[r²SCAN, on the structure from r²SCAN+rVV10, of the electrons alone, at long wavelengths] Sn3WO6 (space group C2/c): index of refraction computed with r²SCAN = 2.383, optical birefringence from the r2SCAN functional = 0.147